Calculated properties

Ca2In2O5 (Pnma) was studied in DFT-r2SCAN, where its ion-clamped dielectric constant (r²SCAN) equals 3.90. Within ensemble Monte Carlo (on r2SCAN's valleys corrected by HSE06), zinc-blende GaP (F-43m, no. 216) is found to have an electron drift velocity v<sub>d</sub> at E = 100 kV/cm of 0.90 10⁷ cm/s. As2SO6 (P21212) was studied in HSE06 with spin-orbit coupling, where its offset of the lowest direct bandgap above the fundamental bandgap (HSE06 hybrid functional with spin–orbit interaction) equals 0.24 eV and its SOC-induced band gap narrowing (HSE06) equals 0.04 eV. HfZr5N4 (C2/m) was studied in DFT-r2SCAN, where its r2SCAN square-wire resistivity ρ (w = 8 nm, T = 300 K) equals 43.2 uOhm cm. Within r2SCAN's bands fitted to HSE06's (with spin-orbit coupling), zinc-blende AlAs (F-43m) is found to have an electronic band gap used (HSE06 hybrid functional, spin-orbit effects included) of 1.98 eV. NaPt<sub>2</sub>Se<sub>3</sub> (P6<sub>3</sub>mc, no. 186) was studied in DFT-r2SCAN, where its r2SCAN-BTE κ<sub>l</sub> ∥ a at 300 K equals 3.80 W/(m·K), its κ<sub>L</sub> along b at 300 K (r2SCAN, phonon BTE) equals 3.80 W/(m·K), its lattice thermal conductivity κ<sub>L</sub> in the c direction at 300 K from the phonon BTE with the r2SCAN functional equals 0.45 W/(m·K), its Λ at κ<sub>cum</sub>/κ<sub>L</sub> = 0.5 (r2SCAN phonon BTE, 300 K) equals 37.0 nm, its direction-averaged phonon thermal conductivity of the isotopically pure crystal at 300 K from the Boltzmann transport equation with r2SCAN equals 2.73 W/(m·K) and its 4ph scattering rate Γ<sub>4ph</sub> normalised by the total rate for heat-carrying modes at 300 K (BTE with r2SCAN force constants) equals 9.0 %. InTe (P6<sub>3</sub>/mmc, no. 194) was studied in r2SCAN+rVV10, where its magnetization M equals 0.0 μB/atom. Within DFT-r2SCAN, CuZn2AlTe4 (I-42m) is found to have an e-ph coupling parameter for 0.1 doped holes per atom using the r²SCAN functional of 0.24, an ω<sub>log</sub> (r2SCAN, 0.1 holes/atom) of 9.8 meV, a r2SCAN-based critical temperature for superconductivity in anisotropic theory under p-type doping of 0.1 holes per atom of 0.0 K and a r2SCAN superconducting transition temperature at a doping of 0.1 holes per atom of 0.0 K. Within r2SCAN+U, SrV<sub>2</sub>O<sub>5</sub> (Pmmn, no. 59) is found to have a calculated Kane energy at the minimum direct band gap of 0.00 eV, a calculated absorption onset relative to the band gap of 0.09 eV, a birefringence Δn at 589 nm of 0.284 and a refractive index at 589 nm of 2.30. Within DFT-r2SCAN, a Ta<sub>5</sub>Ge<sub>3</sub>B(21-30) slab (P6<sub>3</sub>/mcm, no. 193) is found to have a specific surface energy of 2.1 J/m². Within r2SCAN+rVV10, Sr<sub>4</sub>LaTe<sub>5</sub> (I4/mmm, no. 139) is found to have an E<sub>f</sub> of -2.0 eV atom⁻¹. Zn2InSbO6 (R3) was studied in DFT-r2SCAN, where its modulus of rigidity equals 74 GPa and its E equals 195 GPa. Within r2SCAN+U, SrCu3Ge4O12 (Im-3) is found to have a K<sub>0</sub> of 230 GPa. a Sc<sub>2</sub>Ni<sub>2</sub>In(1 1 1) slab (P4/mbm, no. 127) (NM calculation) was studied in r2SCAN+rVV10, where its WF equals 3.8 eV. Zr6ZnBi2 (P-62m) was studied in r2SCAN with the coupling to phonons, where its r2SCAN Sommerfeld coefficient equals 11.50 mJ/(mol K²). Within DFT-r2SCAN, a Li<sub>2</sub>MgSi(2 1 1) slab (P-43m, no. 215) (remark: may be polar) is found to have a specific surface energy of 0.9 J/m².